First-principles data

DFT-PBEsol gives a supported Al_6 cluster on θ-TaN(0001) terminated by a complete NH layer at the next N positions (lowest-energy structure found, unreacted with the surface) (remark: the same calculation in r2SCAN+rVV10 missed its lab check; an idealized termination) a binding energy per atom against isolated adatoms (positive if bound) of -0.51 eV, an energy to detach one atom as an isolated adatom of -0.74 eV, an energy per atom relative to the bulk metal of 0.54 eV, a binding energy per atom against free atoms (positive if bound) of 3.27 eV and an energy to split into adsorbed clusters of 3 and 3 atoms of -0.25 eV.

rev-vdW-DF2 predicts that a 2-atom Pd cluster on α-cristobalite SiO2(101) with 4.9 single silanols per nm² (lowest form found, unreacted with the surface) (remark: the same calculation in r2SCAN+rVV10 missed its lab check) has a binding energy per atom against isolated adatoms (positive if bound) of 0.26 eV, an energy to detach one atom as an isolated adatom of 0.53 eV, an energy per atom relative to the bulk metal of 2.61 eV and a binding energy per atom against free atoms (positive if bound) of 1.42 eV.

DFT-PBEsol gives a cluster of 6 tantalum atoms on an octahedrally coordinated (1T) HfS2 monolayer (lowest-energy structure found, unreacted with the surface) (remark: the same calculation in r2SCAN+rVV10 missed its lab check; rests on an intact structure that is metastable against reacting with the surface) a binding energy per atom against isolated adatoms (positive if bound) of 0.60 eV, an energy per atom relative to the bulk metal of 1.98 eV, a binding energy per atom against free atoms (positive if bound) of 6.95 eV and an energy to split into adsorbed clusters of 4 and 2 atoms of 3.86 eV.

RPBE predicts that adsorbed Mo cluster of size n = 6 on Ta(110) (lowest-energy structure found, unreacted with the surface) (remark: the same calculation in r2SCAN+rVV10 missed its lab check) has a binding energy per atom against isolated adatoms (positive if bound) of 0.49 eV, an energy to detach one atom as an isolated adatom of 0.76 eV, an energy per atom relative to the bulk metal of 0.46 eV, a binding energy per atom against free atoms (positive if bound) of 5.19 eV, an energy to split into adsorbed clusters of 4 and 2 atoms of 0.75 eV and an energy to split into adsorbed clusters of 3 and 3 atoms of 1.03 eV.

DFT-PBEsol gives a 3-atom Ru cluster on TiN(111), with a full layer of O in the places of the next N (lowest form found, unreacted with the surface) (remark: the same calculation in r2SCAN+rVV10 missed its lab check; its magnetic state differs between methods; an idealized termination) a binding energy per atom against isolated adatoms (positive if bound) of 0.17 eV, an energy per atom relative to the bulk metal of 3.88 eV and a binding energy per atom against free atoms (positive if bound) of 3.88 eV.

DFT-PBEsol gives a 4-atom Cu cluster on hydroxylated monoclinic HfO2(-111), with 2.3 terminal OH and 2.3 bridging OH per nm² (lowest-energy structure found, unreacted with the surface) (remark: the same calculation in r2SCAN+rVV10 missed its lab check) a binding energy per atom against isolated adatoms (positive if bound) of 1.44 eV, an energy to detach one atom as an isolated adatom of 2.38 eV, an energy per atom relative to the bulk metal of 1.42 eV, a binding energy per atom against free atoms (positive if bound) of 2.65 eV and an energy to split into adsorbed clusters of 2 and 2 atoms of 1.07 eV.

RPBE predicts that a 3-atom Al cluster on W(110) (lowest form found, unreacted with the surface) (remark: the same calculation in r2SCAN+rVV10 missed its lab check) has a binding energy per atom against isolated adatoms (positive if bound) of 0.24 eV, an energy to detach one atom as an isolated adatom of 0.38 eV, an energy per atom relative to the bulk metal of -0.65 eV and a binding energy per atom against free atoms (positive if bound) of 3.81 eV.

HSE06+D3(BJ)//r2SCAN+rVV10 predicts that a 4-atom Ir cluster on bare GaN(10-10) (lowest form found, unreacted with the surface) (remark: the same calculation in r2SCAN+rVV10 missed its lab check; a larger cell may hold a lower, longer shape; the flat form isn't level) has a binding energy per atom against isolated adatoms (positive if bound) of 1.34 eV, a binding energy per atom against free atoms (positive if bound) of 4.90 eV and an energy to split into adsorbed clusters of 2 and 2 atoms of 1.62 eV.

HSE06+D3(BJ)//r2SCAN+rVV10 predicts that a 2-atom Ru cluster on β-Si3N4(0001) with 6.0 Si-H and 6.0 NH per nm² (lowest energy found, reactions with the surface allowed) (remark: the same calculation in r2SCAN+rVV10 missed its lab check; it reacts with the surface, and a lower structure may well be missing) has a binding energy per atom against isolated adatoms (positive if bound) of 0.82 eV and a binding energy per atom against free atoms (positive if bound) of 3.26 eV.

DFT-PBEsol gives a 4-atom Au nanocluster on the hydroxylated α-Al2O3(0001) surface carrying 15.3 bridging OH per nm² (lowest-energy structure found, unreacted with the surface) (remark: the same calculation in r2SCAN+rVV10 missed its lab check) a binding energy per atom against isolated adatoms (positive if bound) of 1.46 eV, an energy per atom relative to the bulk metal of 1.42 eV, a binding energy per atom against free atoms (positive if bound) of 2.31 eV and an energy to split into adsorbed clusters of 2 and 2 atoms of 0.97 eV.

r2SCAN+rVV10 gives Ta_6 on unpassivated Si(100) p(2×2) (buckled-dimer reconstruction) (lowest-energy structure found, unreacted with the surface) (remark: this method missed its lab check; may include a change of the surface itself; an atom lies within the surface; a larger cell may hold a lower, longer shape; rests on an intact structure that is metastable against reacting with the surface; the flat form isn't level) a binding energy per atom against isolated adatoms (positive if bound) of 0.42 eV and an energy to detach one atom as an isolated adatom of 1.03 eV.

RPBE gives an adsorbed ruthenium cluster of 6 atoms on clean TaC(100) (lowest-energy structure found, unreacted with the surface) (remark: the same calculation in r2SCAN+rVV10 missed its lab check; a larger cell may hold a lower, longer shape) a binding energy per atom against isolated adatoms (positive if bound) of 0.72 eV, an energy to detach one atom as an isolated adatom of 0.79 eV, an energy per atom relative to the bulk metal of 1.04 eV, a binding energy per atom against free atoms (positive if bound) of 4.94 eV, an energy to split into adsorbed clusters of 4 and 2 atoms of 1.09 eV and an energy to split into adsorbed clusters of 3 and 3 atoms of 0.89 eV.

DFT-PBEsol predicts that an adsorbed tungsten cluster of 4 atoms on clean MgO(100) (lowest-energy structure found, unreacted with the surface) (remark: the same calculation in r2SCAN+rVV10 missed its lab check; the flat form isn't level) has a binding energy per atom against isolated adatoms (positive if bound) of 3.58 eV, an energy to detach one atom as an isolated adatom of 5.23 eV, an energy per atom relative to the bulk metal of 3.91 eV, a binding energy per atom against free atoms (positive if bound) of 5.23 eV and an energy to split into adsorbed clusters of 2 and 2 atoms of 5.02 eV.

RPBE predicts that 5-atom Ta cluster on clean W2N(001) in the tetragonal β-Mo2N structure type (lowest-energy structure found, unreacted with the surface) (remark: the same calculation in r2SCAN+rVV10 missed its lab check; rests on an intact structure that is metastable against reacting with the surface; the surface is metastable, as it has a lower form) has a binding energy per atom against isolated adatoms (positive if bound) of 0.77 eV, an energy to detach one atom as an isolated adatom of 0.82 eV, an energy per atom relative to the bulk metal of 0.92 eV, a binding energy per atom against free atoms (positive if bound) of 6.55 eV and an energy to split into adsorbed clusters of 3 and 2 atoms of 2.09 eV.

DFT-PBEsol gives a 4-atom Au cluster on bare W-terminated WC(0001) (lowest-energy structure found, unreacted with the surface) (remark: the same calculation in r2SCAN+rVV10 missed its lab check; a larger cell may hold a lower, longer shape) a binding energy per atom against isolated adatoms (positive if bound) of 0.09 eV, an energy to detach one atom as an isolated adatom of 0.20 eV, an energy per atom relative to the bulk metal of -0.41 eV, a binding energy per atom against free atoms (positive if bound) of 4.14 eV and an energy to split into adsorbed clusters of 2 and 2 atoms of 0.34 eV.

DFT-PBEsol gives a 4-atom Mn cluster on Ru(0001) (lowest form found, unreacted with the surface) (remark: the same calculation in r2SCAN+rVV10 missed its lab check) a binding energy per atom against isolated adatoms (positive if bound) of 0.17 eV, an energy to detach one atom as an isolated adatom of 0.23 eV, a binding energy per atom against free atoms (positive if bound) of 4.16 eV and an energy to split into adsorbed clusters of 2 and 2 atoms of 0.50 eV.

DFT-PBEsol predicts that an adsorbed tungsten cluster of 4 atoms on clean AlN(10-10) (lowest-energy structure found, unreacted with the surface) (remark: the same calculation in r2SCAN+rVV10 missed its lab check) has a binding energy per atom against isolated adatoms (positive if bound) of 2.17 eV, an energy to detach one atom as an isolated adatom of 2.59 eV, an energy per atom relative to the bulk metal of 3.01 eV, a binding energy per atom against free atoms (positive if bound) of 6.13 eV and an energy to split into adsorbed clusters of 2 and 2 atoms of 2.21 eV.

RPBE gives a 6-atom Ru cluster on bare β-Mo2N(001) (lowest form found, unreacted with the surface) (remark: the same calculation in r2SCAN+rVV10 missed its lab check; a larger cell may hold a lower, longer shape; rests on an intact structure that is metastable against reacting with the surface) a binding energy per atom against isolated adatoms (positive if bound) of 0.33 eV, an energy to detach one atom as an isolated adatom of 0.46 eV, an energy to split into adsorbed clusters of 4 and 2 atoms of 1.45 eV and an energy to split into adsorbed clusters of 3 and 3 atoms of 1.56 eV.

DFT-PBEsol predicts that an adsorbed silver cluster of 4 atoms on clean TiC(100) (lowest-energy structure found, unreacted with the surface) (remark: the same calculation in r2SCAN+rVV10 missed its lab check) has a binding energy per atom against isolated adatoms (positive if bound) of 0.55 eV, an energy to detach one atom as an isolated adatom of 0.71 eV, an energy per atom relative to the bulk metal of 0.72 eV, a binding energy per atom against free atoms (positive if bound) of 2.36 eV and an energy to split into adsorbed clusters of 2 and 2 atoms of 1.24 eV.

rev-vdW-DF2 predicts that the Ir_n cluster (n = 3) on a clean wurtzite ZnO(10-10) slab (lowest-energy structure found, unreacted with the surface) (remark: the same calculation in r2SCAN+rVV10 missed its lab check; a much lower form may have been missed; rests on an intact structure that is metastable against reacting with the surface; the flat form isn't level) has a binding energy per atom against isolated adatoms (positive if bound) of 1.87 eV, an energy to detach one atom as an isolated adatom of 3.00 eV, an energy per atom relative to the bulk metal of 2.98 eV and a binding energy per atom against free atoms (positive if bound) of 4.73 eV.

RPBE predicts that adsorbed Sb cluster of size n = 4 on Ti(0001) (lowest-energy structure found, unreacted with the surface) (remark: the same calculation in r2SCAN+rVV10 missed its lab check; the slab's magnetism may be an artefact) has a binding energy per atom against isolated adatoms (positive if bound) of -0.10 eV, an energy to detach one atom as an isolated adatom of -0.20 eV, a binding energy per atom against free atoms (positive if bound) of 3.86 eV and an energy to split into adsorbed clusters of 2 and 2 atoms of -0.24 eV.

DFT-PBEsol predicts that a 3-atom Mn cluster on single-layer hexagonal BN (lowest-energy structure found, unreacted with the surface) (remark: the same calculation in r2SCAN+rVV10 missed its lab check) has a binding energy per atom against isolated adatoms (positive if bound) of 1.04 eV, an energy to detach one atom as an isolated adatom of 1.59 eV and a binding energy per atom against free atoms (positive if bound) of 1.12 eV.

DFT-PBEsol gives a 2-atom Mo cluster on monolayer WSe2 (lowest form found, unreacted with the surface) (remark: the same calculation in r2SCAN+rVV10 missed its lab check; rests on an intact structure that is metastable against reacting with the surface) a binding energy per atom against isolated adatoms (positive if bound) of 1.92 eV, an energy to detach one atom as an isolated adatom of 3.83 eV, an energy per atom relative to the bulk metal of 4.25 eV and a binding energy per atom against free atoms (positive if bound) of 2.87 eV.

DFT-PBEsol gives a 6-atom Cu cluster on bare Si0.5Ge0.5(100), with buckled dimers (p(2×2)) (lowest-energy structure found, unreacted with the surface) (remark: the same calculation in r2SCAN+rVV10 missed its lab check) a binding energy per atom against isolated adatoms (positive if bound) of 0.59 eV, an energy per atom relative to the bulk metal of 0.56 eV, a binding energy per atom against free atoms (positive if bound) of 3.52 eV, an energy to split into adsorbed clusters of 4 and 2 atoms of 0.71 eV and an energy to split into adsorbed clusters of 3 and 3 atoms of 0.90 eV.